{"formula": "Nb₃W₂Mo", "sg": "P2/m", "case": "uniaxial strain ∥ [001]: +2.25%", "xc": "TM", "electronic density of states near the Fermi level (within about 0.2 eV) [states/eV per atom]": 0.672}
{"formula": "N", "sg": "Immm", "case": "at a pressure of 6 GPa", "xc": "r²SCAN+D3(BJ)", "remark": "doubtful: two programs disagree under rev-vdW-DF2", "unit cell dimension c [Å]": 4.190}
{"formula": "NiPdZn₂As₂", "sg": "P4̄m2", "case": "uniaxial strain ∥ [100]: -1.5%", "xc": "PET-OMat-S (machine-learned potential)", "lowest optical phonon frequency at Γ (imaginary shown as negative) [cm-1]": 63.25}
{"formula": "Pt₃Cd", "sg": "Pm3̄m", "case": "-0.8% (001) biaxial strain", "xc": "HSE06 hybrid DFT", "remark": "without LO-TO splitting", "ω_max(Γ) [cm-1]": 194}